Task: estimate the r²SCAN ΔSCF result for the point defect Pd_Ge in germanium-I (at the measured lattice, charge 0, atom: Ge with 1 Pd at 2.38 Å and 3 Ge at 2.40 to 2.46 Å, 2.4 Å from the defect) (remark: such values missed their lab check; the ground state's spin is unsure; one k-point can split like atoms by about 0.3 eV).
Answer: Ge 2p core-level shift relative to the perfect crystal -0.70 eV, initial-state contribution to the Ge 2p core-level shift relative to the perfect crystal -0.61 eV and final-state relaxation contribution to the Ge 2p BE shift from the perfect-lattice value -0.09 eV